Calculated properties

## CsLiCdTeSe [No. 20]
DFT-r2SCAN results
hole conductivity effective mass (directional harmonic mean): 0.722 m_e
maximum zone-centre vibrational frequency of the computational cell: 310.0 cm⁻¹
enthalpy of mixing ΔH_mix from the I-4m2 end members CsLiCdTe2 and CsLiCdSe2: 9.349 meV atom⁻¹

## KZnSH [No. 166]
DFT-r2SCAN results
hole conductivity effective mass (directional harmonic mean): 0.819 m_e

## Ga4TeSe2S [Cm]
r²SCAN+rVV10 results
hole conductivity effective mass (directional harmonic mean): 0.377 m_e

## YGaAl2N4 [No. 25]
DFT-PBEsol results
hole conductivity effective mass (directional harmonic mean): 1.592 m_e
Voigt–Reuss–Hill shear modulus: 61.52 GPa
Hill-averaged Young's modulus: 164.1 GPa
polycrystalline Poisson's ratio ν (Hill average): 0.334
polycrystalline longitudinal elastic wave velocity vl: 7.367 km s⁻¹

## CaBi2O6 [P-31m]
MGGAC results
hole conductivity effective mass (directional harmonic mean): 3.639 m_e

## Li2TlAs [No. 225]
mTASK results
hole conductivity effective mass (directional harmonic mean): 0.064 m_e

## TiSn2S4Se2 [No. 164]
r²SCAN+rVV10 results
hole conductivity effective mass (directional harmonic mean): 0.464 m_e
Voigt–Reuss–Hill shear modulus: 22.89 GPa
Hill-averaged Young's modulus: 56.69 GPa
elastic stiffness c11: 133.0 GPa
elastic stiffness c12: 33.05 GPa

## AlInSiS [No. 9]
DFT (LDA) results
remark: doubtful
hole conductivity effective mass (directional harmonic mean): 0.338 m_e

## Ga2AlIn2As5 [R3m]
TM results
hole conductivity effective mass (directional harmonic mean): 0.111 m_e

## B4N3P [No. 8]
vdW-DF2 results
hole conductivity effective mass (directional harmonic mean): 0.372 m_e

## Al2SSe2 [No. 12]
rev-vdW-DF2 results
hole conductivity effective mass (directional harmonic mean): 0.995 m_e
Voigt–Reuss–Hill shear modulus: 17.70 GPa
Hill-averaged Young's modulus: 44.62 GPa
energy relative to the Imm2 phase: 31.45 meV atom⁻¹
polycrystalline Poisson's ratio ν (Hill average): 0.260

## Cu2ZnSiS2Te2 [No. 5]
vdW-DF-cx results
hole conductivity effective mass (directional harmonic mean): 0.439 m_e